Simulation summary

Calculations on a Cr_Mg center in rock salt MgO (net spin 2 μB at charge +2 and 3 μB at charge +1) with r2SCAN meta-GGA (remark: such energies were too low in their lab check) yield a vertical emission energy for recombination of a conduction band electron with the defect in charge state +2 of 4.40 eV and a vertical absorption energy for exciting a valence band electron to the defect at charge +2 of 1.29 eV. Calculations on V_O–N_O in corundum (Al2O3) (net spin 0 μB at charge +3 and 1 μB at charge +2, in a metastable form at charge +3) with r2SCAN meta-GGA (remark: one charge would lose its carrier to a band; such energies were too low in their lab check) yield a vertical emission energy for recombination of a conduction band electron with the defect in charge state +3 of 2.86 eV and a vertical absorption energy for exciting a valence band electron to the defect at charge +3 of 4.29 eV.